Simulation summary

GLLB-SC run on GeLi2O6Te (R3), under biaxial strain of -1.5% in the (11-20) plane, other dimensions fixed (remark: doubtful) finished: direction-averaged hole mass mh (harmonic mean) = 2.381 mₑ
r²SCAN+rVV10 run on TiSiS4 (P-4m2) finished: direction-averaged hole mass mh (harmonic mean) = 1.081 mₑ, VRH shear modulus G = 17.57 GPa, aggregate Young's modulus Y (VRH) = 44.32 GPa, stiffness matrix element C11 = 129.2 GPa, stiffness matrix element C12 = -0.83 GPa
AM05 run on Al2LuO6Y (I-42m) finished: direction-averaged hole mass mh (harmonic mean) = 1.006 mₑ
GLLB-SC run on zinc-blende SiGe (F-43m), +0.75% biaxial strain in the (001) plane finished: direction-averaged hole mass mh (harmonic mean) = 0.143 mₑ
r2SCAN run on BaCaZr2O6 (Pmm2) (remark: doubtful) finished: direction-averaged hole mass mh (harmonic mean) = 1.803 mₑ
r2SCAN run on Cs2NbO6Ta (Pmm2), ε_biax = -3.6% in the (001) plane (remark: doubtful) finished: direction-averaged hole mass mh (harmonic mean) = 1.500 mₑ, strain energy per atom = 29.81 meV per atom
RPBE run on yttrium monoaluminate (YAlO3) (R-3) finished: direction-averaged hole mass mh (harmonic mean) = 1.832 mₑ
LDA run on Al3Ga2InP6 (Pm) finished: direction-averaged hole mass mh (harmonic mean) = 0.301 mₑ